Relaxed structures from a DFT study of Sc on Ga's site next to interstitial Li in GaN (P63mc)

They can include metastable forms, forms that only their symmetry keeps from distorting, and reference structures, such as a clean host or a free molecule. Many lattices were held, and may come from another functional. Learned potentials proposed many of the starting structures, and made any amorphous part.

A supercell with the defect (77 Ga, 1 Li, 78 N and 1 Sc atoms, charge +1), relaxed in r2SCAN:
157
Lattice="11.1438 -2.7574 5.1846 -1.592 -8.2721 10.3692 6.3679 -5.5148 -10.3692" pbc="T T T"
N 7.958 -6.43 -8.415
Ga 6.367 -7.339 -7.764
N 6.369 -7.355 -5.817
N 12.734 -7.354 -5.823
N 9.552 -7.347 -5.808
N 4.781 -4.597 -5.824
Ga 6.367 -9.193 -5.175
Ga 4.776 -6.438 -5.19
Ga 7.958 -6.434 -5.178
Ga 11.145 -6.437 -5.176
N 6.367 -9.197 -3.228
N 9.554 -9.192 -3.229
N 12.741 -9.187 -3.223
N 15.92 -9.188 -3.23
N 4.772 -6.444 -3.242
N 7.958 -6.434 -3.226
N 11.146 -6.435 -3.223
N 3.225 -3.653 -3.22
N 6.387 -3.669 -3.246
Ga 4.774 -10.11 -2.592
Ga 7.962 -10.111 -2.592
Ga 11.146 -10.106 -2.593
Ga 14.331 -10.111 -2.594
Ga 6.367 -7.361 -2.6
Ga 9.55 -7.355 -2.594
Ga 12.741 -7.349 -2.588
Ga 15.92 -7.347 -2.594
Ga 4.825 -4.613 -2.611
Ga 7.968 -4.593 -2.597
N 4.873 -4.652 -0.676
N 3.18 -1.728 -0.675
N 6.358 -12.838 -0.641
N 4.775 -10.107 -0.64
N 7.97 -10.111 -0.636
N 11.149 -10.109 -0.633
N 14.33 -10.114 -0.642
N 3.197 -7.359 -0.639
N 6.38 -7.378 -0.649
N 9.552 -7.352 -0.634
N 12.745 -7.347 -0.625
N 7.986 -4.589 -0.647
N 11.152 -4.595 -0.642
Ga 11.155 -11.959 -0.029
Ga 14.33 -11.951 0.001
Ga 4.767 -11.94 0.001
Ga 7.965 -11.945 -0.005
Ga 3.188 -9.201 0
Ga 6.375 -9.205 -0.002
Ga 9.556 -9.191 -0.005
Ga 12.743 -9.193 -0.014
Ga 4.808 -6.459 -0.002
Ga 7.949 -6.425 -0.033
Ga 11.143 -6.43 -0.013
Ga 14.346 -6.423 -0.012
Sc 3.174 -3.684 -0.045
Ga 6.4 -3.679 -0.004
Ga 1.588 -0.874 0.002
N 11.144 -12.011 1.926
N 7.902 -6.403 1.924
N 9.545 -14.715 1.95
N 4.775 -11.946 1.953
N 7.964 -11.947 1.951
N 14.323 -11.949 1.954
N 3.183 -9.189 1.951
N 6.372 -9.192 1.952
N 9.568 -9.182 1.97
N 12.72 -9.197 1.954
N 1.587 -6.438 1.972
N 4.765 -6.433 1.951
N 11.129 -6.443 1.955
N 3.176 -3.68 2.022
N 6.36 -3.672 1.95
N 9.552 -3.682 1.956
Ga 11.144 -10.218 2.511
Ga 9.455 -7.297 2.509
Ga 12.786 -7.323 2.504
Ga 6.367 -12.863 2.592
Ga 9.537 -12.888 2.592
Ga 12.748 -12.892 2.592
Ga 4.775 -10.11 2.589
Ga 7.959 -10.113 2.593
Ga 14.329 -10.113 2.59
Ga 3.186 -7.357 2.604
Ga 6.342 -7.358 2.591
Ga 1.584 -4.598 2.623
Ga 4.779 -4.598 2.611
Ga 7.947 -4.573 2.593
Ga 11.144 -4.591 2.594
Ga 3.179 -1.833 2.612
Ga 6.362 -1.838 2.592
Li 11.076 -8.307 3.776
N 14.321 -15.617 4.546
N 6.367 -12.874 4.542
N 9.55 -12.869 4.543
N 12.731 -12.861 4.543
N 1.594 -10.103 4.544
N 4.77 -10.111 4.538
N 7.931 -10.127 4.545
N 11.12 -10.102 4.521
N 6.366 -7.357 4.542
N 9.546 -7.373 4.52
N 12.603 -7.425 4.489
N 3.186 -7.347 4.55
N 7.963 -4.598 4.545
N 11.143 -4.572 4.548
N 1.587 -4.599 4.565
N 4.784 -4.597 4.56
Ga 12.728 -14.703 5.186
Ga 7.952 -11.966 5.185
Ga 11.137 -11.954 5.181
Ga 4.782 -11.948 5.175
Ga 12.766 -9.251 5.231
Ga 3.188 -9.186 5.179
Ga 6.348 -9.194 5.187
Ga 9.471 -9.235 5.245
Ga 1.59 -6.436 5.194
Ga 4.778 -6.433 5.192
Ga 7.95 -6.435 5.179
Ga 11.106 -6.371 5.231
Ga 3.186 -3.677 5.184
Ga 6.37 -3.675 5.195
Ga 9.543 -3.661 5.189
N 12.736 -14.701 7.139
N 7.966 -11.948 7.135
N 11.143 -11.944 7.13
N 3.199 -9.178 7.125
N 6.37 -9.192 7.137
N 1.592 -6.436 7.142
N 4.784 -6.43 7.142
N 7.964 -6.435 7.129
N 9.543 -9.193 7.162
N 11.138 -6.429 7.157
Ga 9.553 -12.868 7.774
Ga 12.736 -12.864 7.773
Ga 1.601 -10.058 7.76
Ga 4.777 -10.108 7.775
Ga 7.947 -10.12 7.793
Ga 11.137 -10.117 7.791
Ga 6.373 -7.355 7.773
Ga -0.004 -7.345 7.777
Ga 3.19 -7.344 7.772
Ga 9.543 -7.349 7.792
N 4.776 -10.11 9.728
N 7.961 -10.112 9.737
N 11.142 -10.109 9.735
N 6.379 -7.359 9.723
N 9.553 -7.353 9.736
N 3.193 -7.337 9.722
Ga 7.973 -11.948 10.371
Ga 11.144 -11.946 10.366
Ga 3.195 -9.165 10.366
Ga 6.369 -9.194 10.37
Ga 9.55 -9.191 10.375
N 11.134 -11.943 12.315
N 6.368 -9.204 12.321
N 9.547 -9.19 12.324
Ga 7.96 -10.114 12.963
